Calculated properties

We ran HSE06 on NiAuTe [F-43m] and found that its average DOS within approximately ±0.2 eV of the Fermi level is 0.379 states/eV per atom and its avg. Fermi velocity vF is 8.329 10⁵ m/s.